TiF2Cl2 (space group Cmmm), +0.5% biaxial strain in the (010) plane by CHGNet 0.3.0+D3(BJ) (machine-learned potential) => volume 23.3 Å³ per atom